{"formula": "Al1 As6 Ga1 In4", "sg": "Cm", "xc": "TPSS", "volume [Å³ per atom]": 27.1}
{"formula": "Co2 Ni3 Ru1", "sg": "P3m1", "xc": "PET-OMat-S (machine-learned potential)", "remark": "without LO-TO splitting", "highest zone-center phonon frequency [cm⁻¹]": 281}
{"formula": "ordered CsCaP₀.₅As₀.₅", "sg": "P4mm", "case": "in the Cs₂Sr₂PAs lattice", "xc": "B1WC", "calculated smallest direct gap [eV]": 2.240}
{"formula": "N7 Ru5 V1 Zr1", "sg": "R3m", "xc": "DFT (PBEsol)", "volume [Å³ per atom]": 9.8}
{"formula": "ordered Mg₀.₅Cd₀.₅Zn₂Rh₄Ge", "sg": "I4/mmm", "xc": "DFT (PBEsol)", "bulk modulus [GPa]": 190}
{"formula": "O2 Rb1 Sm1", "sg": "R-3m", "case": "+1.5% strain along [0001], no Poisson relaxation", "xc": "HSE06 hybrid DFT", "net magnetic moment [μB per atom]": 1.25}
{"formula": "Hf1 N4 Zr4", "sg": "I4/m", "xc": "r2SCAN meta-GGA", "lattice constant a [Å]": 7.171, "lattice constant c [Å]": 4.663, "density [g/cm³]": 8.303, "mean distance to the nearest neighbour [Å]": 2.214}
{"formula": "Al1 Ca2 Ni2", "sg": "Immm", "xc": "MACE-MPA-0 (machine-learned potential)", "formation energy [eV per atom]": -0.33}
{"formula": "CaLaGeSn", "sg": "Amm2", "xc": "PET-MAD-S 1.6 (machine-learned potential)", "bulk modulus [GPa]": 50}
{"formula": "Pd1 Y8", "sg": "P-62m", "xc": "AM05", "density of states within about 0.2 eV of the Fermi level [states/eV per atom]": 1.363}
{"formula": "Mo3 Nb4 V2", "sg": "P-3m1", "case": "(0001) plane strained biaxially by -1%", "xc": "r2SCAN meta-GGA", "calculated band gap [eV]": 0.00}
{"formula": "Ni7 Ta1", "sg": "P-6m2", "xc": "HSE06 hybrid DFT", "remark": "doubtful: a missing or small moment may come from starting with too little spin, or none", "bulk modulus [GPa]": 223}